First-principles data

compound; space group; system; theory; remark; result
the reaction SiHI2* → SiI2* + H* on Si-terminated TiSi(210) (axes b < c < a); -; -; optB88-vdW//rev-vdW-DF2; "not checked against measurements; a bond is so stretched that an adsorbate may be little more than its pieces"; reaction energy E_rxn, non-interacting separate adsorbates 0.17 eV
wurtzite GaN; P63mc; As on N's site next to a vacancy of N, charge 0, spin 1/2, about Cs symmetry, nucleus: Ga with 2 N at 1.96 to 1.97 Å, 1 As at 2.31 Å and 1 Ga at 2.61 Å, 3.15 Å from the atom with the most spin; DFT-HSE06; the isotropic part lacks core polarization; "⁶⁹Ga isotropic hyperfine coupling 1053 MHz; Ga-69 dipolar hyperfine constant A_dip (A∥ = A_iso + 2A_dip) 33.6 MHz"
third transition state in the aqueous cleavage of the Si-O bond of Si(OH)2-O in the ring Si(OH)2O(SiH2O)3 (a cluster model of SiO2) by water; -; "3 further explicit waters, in pure water, associative path; at this point: Si-O breaks and H transfer"; B3LYP-D4/C-PCM; -; "r(Si–O_leaving) 1.894 Å; unsigned wavenumber of the imaginary mode 586 cm⁻¹"
perovskite-structured CaTiO₃; -; Pm phase, (001) thin film with -3% in-plane biaxial strain; HSE06 on r²SCAN+rVV10 geometries; not checked against measurements; theoretical bandgap 4.31 eV
Si(100)-(2×1):H,NH₂ (one of each per dimer, NH₂ at the same end of every dimer in a row); -; "band of the bend of NH bonded to Mo and Si (the lower in wavenumber of 2 such; one mode per cell) at the reacting site after the step N-H* + MoO2Cl2 → N-MoO2Cl* + HCl, in-plane cell area of 1.2 nm²"; r²SCAN+rVV10; the product may have lower forms; "ω_harm 729 cm⁻¹; harmonic frequency of the deuterated isotopologue (D replacing H) 540 cm⁻¹"
tungsten; No. 229; aluminum on the tungsten site at a pure edge dislocation with Burgers vector along ⟨100⟩, b = ⟨100⟩, ξ ∥ ⟨011⟩, (011) glide plane, defect repeated periodically every 8.9 Å along the line; DFT-PBEsol; -; "shortest interatomic distance to Al in the bulk crystal 2.75 Å; Löwdin charge of Al in the bulk -0.58 e"
a 3-layer stack of H-MoTe2 in AbA CaC AcA stacking; -; sites lettered from the bottom, anions in capitals; rev-vdW-DF2; not checked against measurements; "lattice constant set equal to that of the freestanding monolayer 3.523 Å; interlayer binding energy per unit area per interface 23.36 meV/Å²; electrostatic potential offset between vacuum plateaus (top minus bottom) 57.8 mV; 2D electric polarization along the upward surface normal 0.512 pC/m"
amorphous Al2O3 with 7.2 OH per nm²; -; "bis(ethylcyclopentadienyl)ruthenium adsorbed on a full inhibitor layer of (dimethylamino)trimethylsilane (bound by SiMe3(NMe2) + H* → SiC3H9* + C2H7N; 2.7 per nm²), 1.11 nm² cell"; transition-state theory on ωB97M-V//r²SCAN+rVV10; "not checked against measurements; one patch of a glass that a learned potential made; the slab has a lower form; with estimated vibrations"; "E_a(molecular desorption, 250 °C) in the Arrhenius rate law 0.76 eV; log10 k_des (k_des in s⁻¹) for desorption of the intact molecule at 150 °C 9.1; log10 k_des (k_des in s⁻¹) for desorption of the intact molecule at 250 °C 10.9; log10 k_des (k_des in s⁻¹) for desorption of the intact molecule at 350 °C 12.0"
Al(CH₃)₃* on Al/Ni-terminated NiAl(110) precovered with 8.5 CO/nm²; -; in-plane cell area 0.94 nm²; optB88-vdW//rev-vdW-DF2; "the same calculation in rev-vdW-DF2 missed its lab check on clean surfaces; it may split as it lands"; adsorption energy E_ads (negative = bound) -0.55 eV
amorphous InGaZnO₄ with a low mass density of 5.53 g cm⁻³; -; O atom (bonded to 3 Ga at 1.84 to 1.95 Å), pristine, quenched model 1; HSE06 on r²SCAN geometries; "such values missed their lab check; a learned potential made the glass"; C_Q(¹⁷O) 6.29 MHz
bare TiN(100); -; ordered monolayer of the thiol C2H6S (R-SH → RS* + ½ H2, R = ethyl); BEEF-vdW on rev-vdW-DF2 geometries; this kind of calculation missed its lab check; molecular areal density of lowest energy per molecule (candidates 3.2, 3.74 and 4.48) 4.48 molecules/nm²
gas-phase dissociation BBr3(PMe3) → BBr3 + PMe3; -; -; B2GP-PLYP-D3(BJ)//ωB97X-D3(BJ); not checked against measurements; D_0 1.62 eV
anatase-phase TiO₂ with 1 La substituted for Ti and 1 H inserted interstitially in a cell of 8 formula units; -; most stable ordering identified (P1), optimized at zero stress, undistorted anatase axes labeled so that a ≤ b, single-domain state at 0 K and fixed strain; DFT (LDA); "the same calculation in r2SCAN+rVV10 missed its lab check; the cell is polar, so this may be a frozen ferroelectric's response"; "mean static dielectric constant ε_0 31.5; ε_s along a 37.8; zero-frequency dielectric constant for E ∥ b 30.6; zero-frequency relative permittivity for E ∥ c 26.0"
reaction Fe(CO)(g) + e⁻ → Fe⁻(g) + CO(g); -; -; r²SCAN-D4//ωB97X-D3(BJ); "not checked against measurements; a ground state's spin is unsure; the neutral has a lower form"; 0 K thermochemical threshold energy 0.70 eV
baddeleyite-type hafnium oxide; -; Moᵢ center, charge +1, spin 1/2, about C1 symmetry, nucleus: Hf with 7 O at 2.04 to 2.26 Å, 4.93 Å from the atom with the most spin; DFT-HSE06; -; "net unpaired spin inside the atomic Voronoi polyhedron 0.005 electrons; d contribution to the site's PAW-sphere spin magnetisation 0.005 electrons"
the aqueous cleavage of the Si-O bond of Si(OSiH3)(CH3)2-OSiH3 (a cluster model of a low-k organosilicate) by HF with H3O⁺; -; 3 further explicit waters, etchant at 1 mol/L, its parts already together, direct path with no adduct; PBE0-D3(BJ)/SMD//B3LYP-D4; this method missed its lab check; "G(reactant complex) − G(separated reactants) at 25 °C 28.2 kJ mol⁻¹; transition-state free energy at 25 °C for silicon–fluorine bond formation, silicon–oxygen bond cleavage and 3 hydrogen transfers, referenced to infinitely separated reactants 84.6 kJ mol⁻¹; ΔG(separated reactants → product complex) at 25 °C 11.7 kJ mol⁻¹"